Q: What does PBEsol give for In substituting for Al in Ba2Pd6AlAs (space group R-3m) (1 in 4)?
A: The average DOS within approximately ±0.4 eV of the Fermi level is 0.377 states/eV per atom.

Q: What does PBEsol give for bismuth at the vanadium position in CV2 (space group P-3m1) (Bi doping level: 5.56%)?
A: The average DOS within approximately ±0.4 eV of the Fermi level is 0.568 states/eV per atom.